Simulation summary

When In$_{3}$Pt$_{2}$ in C2/m, no. 12 is calculated with PBEsol, the DOS near E$_{F}$ (about ±0.4 eV) is 0.245 states/eV per atom and the maximum zone-centre phonon frequency ω$_{max}$ of the modelled cell is 188.8 cm⁻¹.

We ran HISS on Se$_{4}$Ta$_{5}$V in Cmmm, no. 65 (remark: doubtful) and found that its DOS near E$_{F}$ (about ±0.4 eV) is 0.351 states/eV per atom.

When CuIr3 in Cmmm is calculated with LDA, the DOS near E$_{F}$ (about ±0.4 eV) is 1.321 states/eV per atom.

We ran LDA on Br$_{4}$CuSr in I4/mcm, no. 140 and found that its DOS near E$_{F}$ (about ±0.4 eV) is 0.447 states/eV per atom and its maximum local spin moment is 0.001 μB.

We ran r2SCAN+D3(BJ) on Zr2Pt2Se7Te in P3m1 (+1.5% uniaxial strain along [1-100], other dimensions held) and found that its DOS near E$_{F}$ (about ±0.4 eV) is 0.194 states/eV per atom, its energy difference ΔE with respect to the unstrained lattice is 2.226 meV/atom and its uniaxial stress (tension positive) is 1.967 GPa.

We ran r2SCAN+D3(BJ) on HfTi3S3Se5 in Pm and found that its DOS near E$_{F}$ (about ±0.4 eV) is 0.218 states/eV per atom.

We ran r²SCAN on Mo$_{3}$Ti in Immm, no. 71 and found that its DOS near E$_{F}$ (about ±0.4 eV) is 0.778 states/eV per atom and its maximum zone-centre phonon frequency ω$_{max}$ of the modelled cell is 298.1 cm⁻¹.

When Sc2AgP2O in C2/m is calculated with PBEsol, the DOS near E$_{F}$ (about ±0.4 eV) is 0.124 states/eV per atom, the arithmetic mean of the Voigt and Reuss shear moduli is 43.14 GPa, the Young's modulus (Voigt–Reuss–Hill average) is 113.8 GPa, the polycrystalline Poisson's ratio ν (Hill average) is 0.319, the longitudinal sound velocity v$_{l}$ (polycrystalline) is 5.773 km/s and the transverse acoustic velocity v$_{T}$ in polycrystalline form is 2.973 km/s.